DFT results

| Compound | Symmetry | Case | Theory | Remark | Result | observed |
|---|---|---|---|---|---|---|
| ZrTiAs2 | P-3m1 | (11-20) surface, 7.4 Å film | hybrid DFT (HSE06) | doubtful: it includes the strain energy of another functional's geometry | surface energy 1.48 J/m2 | - |
| GaAlBi2 (11-20) | R3m | film thickness 9.0 Å | DFT (PBEsol) | - | surface energy 0.43 J/m2 | - |
| ZrS2 | P6_3mc | Sb dopant on a Zr site (Sb(Zr)), 1 in every 8 substituted | r2SCAN+D3(BJ) | - | lattice constant a 3.691 Å; lattice constant c 11.78 Å; mean distance from the doped site to its 6 nearest neighbours 2.585 Å; change in volume per atom 0.614 % | - |
| UOs2Si2 | Fmmm | Bi dopant on a Si site (Bi(Si)), 1 in every 16 substituted | DFT (r2SCAN) | - | density of states within about 0.4 eV of the Fermi level 0.580 states/eV per atom; spin polarisation near the Fermi level 1.78 %; net spin moment of the cell 0.127 μB; largest spin moment on one atom 2.212 μB | - |
| Sr2ScO3Cl (1 0 0) | P4/nmm | film thickness 8.1 Å | hybrid DFT (HSE06) | - | ionization potential 5.83 eV | - |
| Na3Mn2SbO6 | C2/m | - | hybrid DFT (HSE06) | - | calculated widest gap near the Fermi level 2.751 eV; calculated gap between filled and empty levels 2.751 eV; largest spin moment on one atom 4.438 μB | - |
| HfIr6Si4 | P-6m2 | neutral Hf-on-Ir antisite defect (Hf(Ir)) (12-fold site), vs. pure elements, 33 atoms/cell | r2SCAN+SOC | doubtful: it includes the strain energy of another functional's geometry | formation energy 1.69 eV | - |
| MgAgAs-type TmAuSn | - | - | PBEsol+SOC | - | magnetic moment 0.45 μB/atom | - |
| Ag2GeSbS4 | Pmn21 | (010) surface, 12.0 Å film | DFT (r2SCAN) | - | density of states within about 0.2 eV of the Fermi level 0.135 states/eV per atom | - |
| Zr3SnN | Cmcm | P dopant on a N site (P(N)), 1 in every 6 substituted | DFT (r2SCAN) | - | lattice constant a 3.542 Å; lattice constant b 11.73 Å; lattice constant c 9.093 Å; mean distance from the doped site to its 6 nearest neighbours 2.502 Å; change in volume per atom 2.776 % | - |
| Au2In2SnBi | Cm | - | DFT (PBEsol) | - | density of states within about 0.4 eV of the Fermi level 0.424 states/eV per atom; energy of mixing from AuInBi and AuInSn in the R-3m structure 3.328 meV/atom | - |
| La2NiS | Cmcm | - | DFT (PBEsol) | - | bulk modulus 64 GPa | - |
| LaHfAu2Ga2 (11-20) | P-6m2 | film thickness 6.7 Å | hybrid DFT (HSE06) | doubtful: it includes the strain energy of another functional's geometry | surface energy 1.43 J/m2 | - |
| Fe5Ag2Pt2Ni | Pmm2 | - | hybrid DFT (HSE06) | doubtful: it includes the strain energy of another functional's geometry | energy of mixing from Fe5Pt4Ni and Fe5Ag4Ni in the Pmmm structure -18.76 meV/atom | - |
| RaSr3S4 | Cmmm | neutral Sr vacancy (V(Sr)) (site 1 of 2), 32-atom simulation cell | hybrid DFT (HSE06) | - | calculated widest gap near the Fermi level 2.762 eV; calculated gap between filled and empty levels 0.079 eV; net spin moment of the cell 2 μB; largest spin moment on one atom 0.393 μB | - |
| InGa3N4 | Pmm2 | C dopant on a N site (C(N)) (next to 2 Ga and 2 In), 1 in every 16 substituted | MACE-MPA-0 (machine-learned potential) | - | substitution energy 2.22 eV | - |
| theta-Al2O3 | C2/m | H dopant on an O site (H(O)) (site 1 of 3), H doping level: 4.17% | MS1 | - | calculated widest gap near the Fermi level 4.150 eV; calculated gap between filled and empty levels 1.294 eV | undoped Al2O3 (θ, C2/m): band gap = 7.4 eV |
| AgCuF6 | R-3 | (10-10) surface, 6.1 Å film | DFT (r2SCAN) | - | ionization potential 9.14 eV | - |
| RuRh4 | C2/m | - | SevenNet-0 (machine-learned potential) | - | bulk modulus 245 GPa | - |
| YRhAl5 | P4/mmm | neutral interstitial He atom (He(i)), vs. pure elements, 56 atoms/cell | hybrid DFT (HSE06) | doubtful: it includes the strain energy of another functional's geometry | formation energy 1.34 eV | - |
| CsAgBiCl6 | C2 | (100) surface, 10.7 Å film | DFT (PBEsol) | doubtful: the average over energy may be far from the value at the Fermi level itself, and can even change the other way | density of states within about 0.2 eV of the Fermi level 0.433 states/eV per atom | - |
| Tl2CN2 | P-1 | neutral Tl vacancy (V(Tl)) (site 2 of 3), vs. pure elements, 30 atoms/cell | DFT (PBEsol) | - | formation energy 1.30 eV | - |
| WMoGe2 (11-20) | P-6m2 | film thickness 7.9 Å | r2SCAN+SOC | doubtful | work function 4.48 eV | - |
| Sr2NbO4 | I4/mmm | - | DFT (PBEsol) | - | volume 14.3 Å³/atom | - |